transition-state theory on optB88-vdW//r2SCAN+rVV10 run on native copper oxide modeled as Cu2O(100) with 5.6 bridging OH nm⁻², bis(ethylcyclopentadienyl)ruthenium adsorbed on a full inhibitor layer of butanethiol (bound by BuSH + OH* → C4H9S* + H2O; 5.6 per nm²), cell footprint 1.43 nm² (remark: not checked against measurements; crowded by its periodic images; with estimated vibrations) finished: log10 k_des (k_des in s⁻¹) for desorption of the intact molecule at 150 °C = 10.8, log10 k_des (k_des in s⁻¹) for desorption of the intact molecule at 250 °C = 12.3
transition-state theory on r2SCAN+rVV10 run on pristine Ru(0001), tetrakis(tert-butoxo)hafnium adsorbed on a full inhibitor layer of 3-hexyne (bound by hexyne → C6H9* + ½ H2; 3.2 per nm²), less one molecule per cell,, cell footprint 1.57 nm² (remark: not checked against measurements; with estimated vibrations) finished: log10 k_des (k_des in s⁻¹) for desorption of the intact molecule at 150 °C = 11.5
transition-state theory on HSE06-D3(BJ)//r2SCAN+rVV10 run on amorphous HfO2 surface bearing 6.7 OH groups per nm², tetrakis(ethylmethylamido)hafnium adsorbed on a full inhibitor layer of aniline (bound by aniline + OH* → C6H6N* + H2O; 4.2 per nm²), cell footprint 1.19 nm² (remark: not checked against measurements; crowded by its periodic images; one patch of a glass that a learned potential made; with estimated vibrations) finished: log10 k_des (k_des in s⁻¹) for desorption of the intact molecule at 150 °C = 11.2, log10 k_des (k_des in s⁻¹) for desorption of the intact molecule at 250 °C = 13.0
transition-state theory on r2SCAN+rVV10 run on pristine (100) surface of TiN, tricarbonyl(2,3-dimethylbutadiene)ruthenium adsorbed on a full inhibitor layer of butanal (bound by butanal → C4H7O* + ½ H2; 5.6 per nm²), cell footprint 1.78 nm² (remark: not checked against measurements; with estimated vibrations) finished: log10 k_des (k_des in s⁻¹) for desorption of the intact molecule at 150 °C = 12.5